First-principles data

Crystal  Space group  Case  Functional  Remark  Result
F-covered Al(100) at a coverage of 12.6 F atoms/nm², starting from the clean surface  -  1.27 nm² surface cell  RPBE//r2SCAN+rVV10  a rebuilt layer, which a real surface needn't reach; r2SCAN+rVV10 missed its lab check on level shifts  E<sub>vac</sub> − E<sub>F</sub> 3.98 eV; shift in work function (ΔΦ) caused by the surface modification -0.26 eV
Ta  Im-3m  free-standing 0.75 nm diameter [111] nanowire, 7 atoms per repeat  RPBE on rescaled r2SCAN geometries  not checked against measurements  energy per atom relative to the bulk crystal at 0 K 1.479 eV atom⁻¹; (E − E<sub>bulk</sub>)/A at 0 K (A the nominal surface area) 2.41 J m⁻²
C<sub>2</sub>H<sub>5</sub>-covered Al-terminated θ-CuAl<sub>2</sub>(001)  -  surface cell area 1.46 nm²  optB88-vdW//rev-vdW-DF2  not checked against measurements  E<sub>form</sub> per adsorbate (mean, 0.7 nm⁻², reference states CH<sub>4</sub>(g), H<sub>2</sub>(g)) 0.77 eV; E<sub>form</sub> per adsorbate (mean, 1.4 nm⁻², reference states CH<sub>4</sub>(g), H<sub>2</sub>(g)) 0.74 eV; E<sub>form</sub> per adsorbate (mean, 2.7 nm⁻², reference states CH<sub>4</sub>(g), H<sub>2</sub>(g)) 0.72 eV
bare monoclinic HfO2(-111)  -  O atom (in CHO2; bonded to C, and to Hf of the surface; one of 2 alike) of reacted HCOOH (split into CHO2 (on Hf) and H (on O)), coverage 0.76 per nm²  r2SCAN ΔSCF on r2SCAN+rVV10 geometries  its lab check passed, but had no case like this; other products may be lower  O 1s core-level binding energy (CLBE, from the surface's pre-adsorption vacuum level, aligned to one measured peak) 537.72 eV; O 1s chemical shift referenced to the substrate's own O 1s line 2.24 eV; O 1s core-level shift excluding final-state screening, relative to the same line of the substrate 1.03 eV; final-state relaxation term in BE(O 1s) − BE(substrate O 1s) 1.21 eV
Si0.5Ge0.5(100)-(2×1), with one H on each dimer atom  -  etch step (*Si)SiH3 + *Ge-H → *Si + *Ge + SiH4(g) (SiH4 leaving, with a neighbour's H; once the site has reacted with 2 H2), at the Si that starts bonded to H at 1.48, H at 1.48, H at 1.49 and Si at 2.35 Å, whose 2.35 Å bond breaks, 1.22 nm² cell  HSE06-D3(BJ)//r2SCAN+rVV10  not checked against measurements; may include the relief of strain in an etched pit; one random arrangement of the alloy  reaction energy (to the adsorbed products, before desorption) 1.28 eV
reorganized amorphous Ta<sub>2</sub>O<sub>5</sub> surface with OH termination after HF adsorption to a coverage of 1.6 nm⁻²  -  1.27 nm² surface cell  rev-vdW-DF2//r2SCAN+rVV10  one patch of a glass that a learned potential made  vacuum level shift relative to the unmodified surface, referenced to the electrostatic potential deep in the slab 0.50 eV
Li + Ca system (two neutral atoms in free space)  -  for the lowest state found, signed by the polarity of the calcium end  scalar-relativistic r2SCAN  -  dipole moment at a separation of 0.7 Å 1.54 D; dipole moment at a separation of 0.8 Å 4.00 D; dipole moment at a separation of 0.9 Å 4.00 D; dipole moment at a separation of 1 Å 3.84 D; dipole moment at a separation of 1.1 Å 4.35 D; dipole moment at a separation of 1.2 Å 4.34 D
am-In<sub>2</sub>O<sub>3</sub>  -  In atom (bonded to 5 O at 2.04 to 2.36 Å), sample 3, generated by quenching, no defect introduced  HSE06 on r2SCAN geometries  such values missed their lab check, which had only other elements; a learned potential made the glass  nuclear quadrupole interaction constant C_Q(¹¹⁵In) 90 MHz
third transition state in the aqueous cleavage of the Hf-O bond of Hf(OH)3-OHf(OH)3 (a cluster model of HfO2) by F⁻  -  no further explicit waters, etchant at 1 mol/L, a path on which the metal first binds the new group; at this point: Hf-O breaks  B3LYP-D4/C-PCM  -  hafnium–oxygen separation along the bond to the leaving group 3.357 angstrom; modulus of the imaginary frequency ω<sub>i</sub> 78 1/cm
short-circuited capacitor of tetragonal P4mm PbTiO<sub>3</sub>(001) with Co-terminated CoAl(001) electrodes  -  17 cation planes thick, ending in TiO2, CsCl-type CoAl strained to fit the film, abrupt single-domain model, at the interface that the polarization points toward  r2SCAN+rVV10  not checked against measurements  areal density of contacts between titanium in the film and aluminum in the electrode 6.6 per nm²; shortest contact distance between film Ti and electrode Al atoms 3.06 angstrom; mean contact distance d(Ti_film–Al_electrode) 3.06 angstrom
antipolar orthorhombic ZrO<sub>2</sub> (Pbca) with 12.5% of the cations replaced by Sc and 6.25% of the anions by F  -  0 GPa, Zr<sub>28</sub>Sc<sub>4</sub>O<sub>60</sub>F<sub>4</sub> quasirandom supercell, single configuration  r2SCAN  not checked against measurements  energy referenced to the polar Pca21 structure -7.6 meV per formula unit
surface decomposition of SiH<sub>2</sub>I<sub>2</sub>* to SiH<sub>2</sub>I* + I* on the Si termination of NiSi<sub>2</sub>(111)  -  -  rev-vdW-DF2  not checked against measurements  reaction energy with each species adsorbed separately -1.08 eV